Simulation summary

- Sr(BrO$_3$)$_2$·H$_2$O [C2/c]: r²SCAN closest H–O contact distance 0.97 Å, closest Br–O contact distance 1.65 Å, closest Sr–O contact distance 2.50 Å